According to HSE06+D3(BJ)//r²SCAN+rVV10, Fe_4/β-Si$_{3}$N$_{4}$(10$\bar{1}$0) with surface NH$_{2}$ and NH densities of 4.5 and 4.5 nm⁻², respectively (lowest-energy isomer identified, without surface reaction) (remark: the same calculation in r2SCAN+rVV10 missed its lab check; an atom lies within the surface; rests on an intact structure that is metastable against reacting with the surface) has an E$_{b}$/n relative to isolated gas-phase atoms (positive = bound) of 1.77 eV and an E$_{frag}$ (2 + 2 atoms, fragments adsorbed) of 2.49 eV.

According to r²SCAN ΔSCF on r²SCAN+rVV10 geometries, a Ru atom (bonded to H and 6 C, and to 2 Si and Ge of the surface) of intact adsorbed Ru(EtCp)2 on buckled-dimer Si$_{0.5}$Ge$_{0.5}$(100)p(2×2) surface without adsorbates (coverage = 0.82/nm2) (remark: not checked against measurements; one random arrangement of the alloy; partly dissociated, with a bond stretched by over 18%; less sure for a transition metal in a compound) has a core-level Ru 3d5/2 binding-energy shift (relative to Ru bonded to 10 C in gaseous Ru(EtCp)2) of -0.06 eV, an initial-state part of the Ru 3d5/2 shift (relative to Ru bonded to 10 C in gaseous Ru(EtCp)2) of 2.16 eV and a final-state (screening) part of the Ru 3d5/2 shift (relative to Ru bonded to 10 C in gaseous Ru(EtCp)2) of -2.22 eV.

According to RPBE, an isolated Al adatom on Rh(100) (remark: the same calculation in r2SCAN+rVV10 missed its lab check on metal adatoms) has an E$_{ads}$ (vs. isolated atom, negative = bound) of -4.635 eV.

At the r²SCAN+rVV10 level, an SnS-type monolayer of SnSe (at +4% strain along the zigzag axis with the other axis held, in a form that is relaxed from a start with the two planes slid opposite ways, and the metals close together between the chalcogens, on the polar form's lattice) (remark: not checked against measurements) shows a total-energy difference E − E(polar) of 263.01 meV per 4-atom cell.